Computed values

[PBEsol] MgCN₂ (magnesium cyanamide) in Pnma, #62, P_N center (site 2 of 2), on 1 of 16 sublattice sites: computed largest energy gap near the Fermi level = 2.797 eV, computed HOMO-LUMO energy gap ΔEHL = 2.797 eV